r²SCAN run on amorphous InGaZnO4 (cooled at 270 K/ps), Ga atom (bonded to 4 O at 1.80 to 1.90 Å) (the lower in coupling of 2 such), defect-free, quenched sample 7 (remark: such values missed their lab check; a learned potential made the glass) finished: C_Q (e²qQ/h) of ⁷¹Ga = -16.9 MHz, electric field gradient asymmetry parameter = 0.11